Simulation summary

the NbAu4 (101) surface (space group I4/m) (10.5 Å film) was studied in r²SCAN+D3(BJ)+SOC, where its work function equals 5.17 eV. W_Ta (site 1 of 3) in a sheet of Ta5S8 (1 in 10) was studied in r²SCAN, where its work function equals 5.90 eV. Within GGA-PBEsol, the HoFe2B2 (100) surface (space group I4/mmm) (3.6 Å film) is found to have a work function of 3.06 eV. Within r²SCAN+D3(BJ), a sheet of Hf2Zr3Se4Te6 (space group Cm) (1 layer) is found to have a work function of 4.94 eV. Within GGA-PBEsol, the Y6Al2N (111) surface (space group Fm-3m) (5.5 Å film) is found to have a work function of 3.65 eV. A (10-10) film of La3IrNi2Zn3 (about 12 Å thick (on the ordered crystal's own axes), with Pr for the outermost La) was studied in GGA-PBEsol, where its work function equals 2.80 eV. the LaFeAl4 (001) surface (space group Pmma) (20.7 Å film) was studied in AM05, where its work function equals 2.61 eV. Within GGA-PBEsol, the Zr3NbN4 (11-20) surface (space group R-3m) (8.0 Å film) is found to have a work function of 3.12 eV. Within GGA-PBEsol, the Pu2Pt (001) surface (space group Pnma) (4.6 Å film) is found to have a work function of 2.73 eV. Within TASK, a (101)-oriented slab of ScAgAs2 (about 11 Å thick (on the ordered crystal's own axes), with Cd for the outermost Ag) is found to have a work function of 2.62 eV. the FeIr5 (010) surface (space group Cm) (4.1 Å film) was studied in HSE12s (remark: doubtful), where its work function equals 4.69 eV. Within HSE, the Rh8Al (110) surface (space group I4/mmm) (17.0 Å film) is found to have a work function of 4.93 eV. Within r²SCAN, the Ba3SnN (11-20) surface (space group P6_3/mmc) (7.6 Å film) is found to have a work function of 2.18 eV. Within MS0, the TaMo (100) surface (space group C2/m) (15.9 Å film) is found to have a work function of 3.87 eV. The (110) surface of RuCoGa2 (space group Fm-3m) (6.2 Å film) was studied in GGA-PBEsol, where its work function equals 4.84 eV. the FePd2Ni6 (010) surface (space group C2/m) (7.1 Å film) was studied in GGA-PBEsol, where its work function equals 4.94 eV.